First-principles data

When Ag(BF₄)₃ [R3c] is calculated with HSE06, the calculated band gap is 1.68 eV.
When cubic BaCl2 [Fm-3m] is calculated with r²SCAN+rVV10 shifted to the HSE06 gap, the onset of direct absorption at 10 per μm is 7.52 eV, the direct absorption at 589 nm is 0.00 per μm and the efficiency of an ideal solar cell 0.5 μm thick by direct absorption is 0.0 %.